ThFeB4 (Pbam) / r2SCAN meta-GGA / density: 8.57 g/cc / E_hull (compound itself excluded from the hull): 60 meV/atom / cohesive energy (E_coh): 6.39 eV per atom / density of states at the Fermi level: 0.27 per eV per atom
rhombohedral Sn2Te3 (R-3m) / r2SCAN meta-GGA / density: 6.28 g/cc / E_hull (compound itself excluded from the hull): 2 meV/atom / cohesive energy (E_coh): 2.88 eV per atom / density of states at the Fermi level: 0.53 per eV per atom
tetragonal Hf5TaPd8 (P4/mmm) / r2SCAN meta-GGA / density: 13.18 g/cc / E_hull (compound itself excluded from the hull): 47 meV/atom / cohesive energy (E_coh): 5.87 eV per atom / density of states at the Fermi level: 0.59 per eV per atom
PbGe12Si11O48 (P1) / r2SCAN meta-GGA / density: 3.75 g/cc / E_hull (compound itself excluded from the hull): 63 meV/atom / cohesive energy (E_coh): 5.53 eV per atom
MgGaS2Cl (P-3m1) / r2SCAN meta-GGA / density: 2.93 g/cc / E_hull (compound itself excluded from the hull): 10 meV/atom / cohesive energy (E_coh): 3.75 eV per atom
hexagonal MgPd2Ga (P6_3/mmc) / r2SCAN meta-GGA / density: 7.70 g/cc / E_hull (compound itself excluded from the hull): 70 meV/atom / cohesive energy (E_coh): 3.83 eV per atom / density of states at the Fermi level: 0.38 per eV per atom
cubic Ti3ON3 (Pm-3m) / r2SCAN+rVV10 / density: 4.76 g/cc / cohesive energy (E_coh): 6.29 eV per atom / density of states at the Fermi level: 0.372 per eV per atom
triclinic La2O2(O2) (P-1) / r2SCAN meta-GGA / density: 5.21 g/cc / E_hull (compound itself excluded from the hull): 90 meV/atom / cohesive energy (E_coh): 6.25 eV per atom
tetragonal Hf2TiOs2Pt2 (I4/mmm) / r2SCAN meta-GGA / density: 16.90 g/cc / cohesive energy (E_coh): 7.28 eV per atom / density of states at the Fermi level: 0.256 per eV per atom
trigonal Mn7Pt2I14 (P-3) / r2SCAN+U+rVV10 / density: 5.65 g/cc / E_hull (compound itself excluded from the hull): 118 meV/atom
orthorhombic CsNbWO5F2 (Pmn2_1) / r2SCAN+rVV10 / density: 5.61 g/cc / E_hull (compound itself excluded from the hull): 16 meV/atom / cohesive energy (E_coh): 6.03 eV per atom
Ni3Ge2Sb (Cmcm) / r2SCAN meta-GGA / density: 8.25 g/cc / cohesive energy (E_coh): 4.26 eV per atom / density of states at the Fermi level: 0.482 per eV per atom
FeCo5Ge3 (P63/mcm) / r2SCAN meta-GGA / density: 9.01 g/cc / E_hull (compound itself excluded from the hull): 145 meV/atom / cohesive energy (E_coh): 4.43 eV per atom / density of states at the Fermi level: 0.48 per eV per atom
hexagonal Ni2Cu2Zn3Sn (P6_3/mmc) / HSE06 hybrid DFT / density: 8.50 g/cc / E_hull (compound itself excluded from the hull): 48 meV/atom
orthorhombic CaAgSF (Ibam) / r2SCAN+rVV10 / density: 4.86 g/cc / E_hull (compound itself excluded from the hull): 12 meV/atom / cohesive energy (E_coh): 4.59 eV per atom
cubic LiHf3N4 (Pm-3m) / r2SCAN meta-GGA / density: 11.26 g/cc / cohesive energy (E_coh): 6.76 eV per atom / density of states at the Fermi level: 0.114 per eV per atom
AgBe4VO7 (P63mc) / r2SCAN meta-GGA / density: 4.72 g/cc / E_hull (compound itself excluded from the hull): 88 meV/atom / cohesive energy (E_coh): 5.74 eV per atom
orthorhombic Pr7In3O2 (Cmmm) / r2SCAN meta-GGA / density: 7.20 g/cc / E_hull (compound itself excluded from the hull): 33 meV/atom / density of states at the Fermi level: 0.50 per eV per atom
rhombohedral NpB6O12 (R-3) / r2SCAN+rVV10 / density: 3.92 g/cc / E_hull (compound itself excluded from the hull): 83 meV/atom / cohesive energy (E_coh): 6.63 eV per atom
Cs8Ga27As19 (R3) / r2SCAN+rVV10 / density: 5.62 g/cc / cohesive energy (E_coh): 3.14 eV per atom
CsLa4InTe4 (R-3m) / r2SCAN+rVV10 / density: 5.82 g/cc / E_hull (compound itself excluded from the hull): 53 meV/atom / cohesive energy (E_coh): 4.56 eV per atom / density of states at the Fermi level: 0.39 per eV per atom
monoclinic CsSi (C2/c) / r2SCAN+rVV10 / density: 3.49 g/cc / E_hull (compound itself excluded from the hull): 10 meV/atom / cohesive energy (E_coh): 2.98 eV per atom
monoclinic Al7O9 (P2_1/m) / r2SCAN meta-GGA / density: 3.30 g/cc / E_hull (compound itself excluded from the hull): 77 meV/atom / cohesive energy (E_coh): 6.19 eV per atom / density of states at the Fermi level: 0.03 per eV per atom
Cs2Sc5Cu6Sn6 (P3m1) / r2SCAN+rVV10 / density: 5.54 g/cc / E_hull (compound itself excluded from the hull): 47 meV/atom / cohesive energy (E_coh): 4.08 eV per atom / density of states at the Fermi level: 0.26 per eV per atom